formula; symmetry; system; functional; remark; result
Mg4Ge4Te3SSe4; P1, No. 1; -; DFT (r2SCAN); -; volume 24.8 Å³ per atom
Ag2MnI6; Fm-3m; -; hybrid DFT (HSE06); doubtful: it includes the strain energy of another functional's geometry; formation energy -0.11 eV per atom
In2B4PSb5; P3m1, No. 156; (0001) biaxial strain, ε = -1.5%; r²SCAN+rVV10; -; volume 21.4 Å³ per atom
PbPdCl6; R-3m, No. 166; -; PBEsol+DMFT; -; calculated band gap 1.00 eV
Ag6AsPO8; R3; -3% biaxial strain in the (10-10) plane; evGW0@r²SCAN; doubtful: the cells may differ in a second way, such as a distortion that only some of them made, so their differences needn't come from the stated change; calculated smallest direct gap 1.802 eV
Cu3Li; Pm-3m, No. 221; -; rev-vdW-DF2; -; "elastic constant C44 60.80 GPa; Poisson's ratio (Hill average) 0.326; longitudinal speed of sound in a polycrystal 4.634 km/s; transverse speed of sound in a polycrystal 2.355 km/s; elastic Debye temperature 344.7 K"
Cd4Rh3Ru3Cr2; Pmmm, No. 47; -; DFT (PBEsol); doubtful: the cells may be in different spin or electronic states, so their differences needn't come from the stated change; density of states within about 0.4 eV of the Fermi level 1.101 states/eV per atom
HgMgSeTe; Pmm2, No. 25; -; PET-MAD-S 1.6 (machine-learned potential); -; "shear modulus (Hill average) 10.84 GPa; Young's modulus (Hill average) 29.94 GPa; Poisson's ratio (Hill average) 0.381; longitudinal speed of sound in a polycrystal 3.134 km/s; transverse speed of sound in a polycrystal 1.374 km/s; elastic Debye temperature 146.7 K"
LaCo2B2; I4/mmm; on the lattice of LaTi2B2; DFT (r2SCAN); -; "mean distance to the nearest neighbour 2.348 Å; mean distance from the Co site to its 4 nearest neighbours 2.083 Å"
In4NSb3; R3m, No. 160; pressure: 6 GPa; hybrid DFT (HSE06); -; density of states within about 0.2 eV of the Fermi level 0.127 states/eV per atom
MoInO2; R-3m; -; hybrid DFT (HSE06); doubtful: it includes the strain energy of another functional's geometry; formation energy -1.21 eV per atom
AgNiCo3Nb; R3m, No. 160; pressure: 2 GPa; DFT (r2SCAN); -; volume 12.6 Å³ per atom
CdGa4Sb4Se; R3m; +0.8% biaxial strain in the (0001) plane; DFT (PBEsol); -; volume 28.8 Å³ per atom
Sn2TaHf3; P-3m1, No. 164; fixed Ti3TaSn2 cell; DFT (PBEsol); -; "density of states within about 0.2 eV of the Fermi level 0.483 states/eV per atom; shear modulus (Hill average) 71.49 GPa; Young's modulus (Hill average) 194.2 GPa; elastic constant C11 354.8 GPa; elastic constant C12 195.1 GPa; elastic constant C13 139.8 GPa"
PbCoRhTi; F-43m, No. 216; -; WC; not the ground state; "density of states within about 0.2 eV of the Fermi level 0.811 states/eV per atom; mean Fermi velocity 1.687 10⁵ m/s; spin polarisation near the Fermi level -22.77 %; largest spin moment on one atom 1.234 μB"
Cu4Lu3YC4; Cmmm, No. 65; -; DFT (r2SCAN); -; volume 15.0 Å³ per atom
Ru5Co4; I4/mmm, No. 139; uniaxial strain ∥ [110]: -1%; DFT (r2SCAN); -; volume 12.1 Å³ per atom
ZrCoNiCu; Pmmm; on the lattice of TiCoNiCu; PBEsol+SOC; -; calculated band gap 0.00 eV
ZrSnPtS6; P3m1; +1% biaxial strain in the (0001) plane; PET-MAD-S 1.6+D3(BJ) (machine-learned potential); -; volume 21.4 Å³ per atom
Hg2PdZr; P4/mmm, No. 123; -; DFT (PBEsol); doubtful; mean Fermi velocity 3.887 10⁵ m/s
Re4V9; R-3m, No. 166; -; DFT (r2SCAN); -; density of states within about 0.4 eV of the Fermi level 1.066 states/eV per atom
CdHgSeTe; Fmm2, No. 42; -; DFT-LDA; doubtful: it includes the strain energy of another functional's geometry; formation energy -0.26 eV per atom
MoBaPO6; P312, No. 149; -; PBEsol+DMFT; -; "largest lasting moment of a d shell in the paramagnet 0.906 μB; largest instantaneous moment of a d shell 1.653 μB"
CoMo7; R-3m, No. 166; -; DFT-LDA; not the ground state; "density of states within about 0.2 eV of the Fermi level 1.068 states/eV per atom; spin polarisation near the Fermi level -12.98 %; largest spin moment on one atom 1.216 μB"
Cu3P; Pm-3m, No. 221; -; DFT (PBEsol); -; mean electron effective mass 0.27 electron masses
Sr3Bi2O4Te2; R-3m; -; rVV10; -; formation energy -1.77 eV per atom
SrBaGe2Se4; P2/m, No. 10; fixed BaSrSn2Se4 cell; PET-MAD-S 1.6 (machine-learned potential); -; bulk modulus 36 GPa
Ni3PtGe4; Pm, No. 6; uniaxial strain ∥ [010]: +3%; DFT (r2SCAN); -; "density of states within about 0.2 eV of the Fermi level 0.322 states/eV per atom; energy relative to the unstrained cell 4.800 meV/atom; uniaxial stress, positive in tension 3.501 GPa"
Ti4N3SO; Cm, No. 8; -; DFT (r2SCAN); -; volume 11.8 Å³ per atom
PdCsO6Br; P312, No. 149; (11-20) biaxial strain, ε = +0.75%; hybrid DFT (HSE06); -; "lattice constant a 5.004 Å; lattice constant c 6.888 Å; density 4.643 g/cm³; mean distance to the nearest neighbour 1.949 Å; shortest distance from Pd to its first shell of neighbours 1.977 Å; longest distance from Pd to its first shell of neighbours 1.984 Å"
RuTiSr2O6; Fm-3m, No. 225; -; DFT (PBEsol); -; lowest optical phonon at the zone centre (negative if imaginary) -74.43 cm⁻¹
SbAsTe3; C2/m; -; rVV10; -; "shear modulus (Hill average) 20.72 GPa; Young's modulus (Hill average) 52.07 GPa; Poisson's ratio (Hill average) 0.256"